UHg2 (P6/mmm): calculated and measured properties

### Lattice constant c
| source | value | notes |
|---|---|---|
| PBEsol | 2.957 Å | calculated |
| lab | 3.23 Å | C32 |
| lab | 3.225 Å | hexagonal |

### Density
| source | value | notes |
|---|---|---|
| PBEsol | 16.18 g/cm³ | calculated |
| r2SCAN | 14.8 g/cm³ | calculated |
| lab | 15.29 g/cm³ | hexagonal |

### Lattice constant a
| source | value | notes |
|---|---|---|
| PBEsol | 5.061 Å | calculated |
| lab | 4.976 Å | AlB2 type |
| lab | 4.986 Å | hexagonal |
| lab | 4.98 Å | AlB2 type |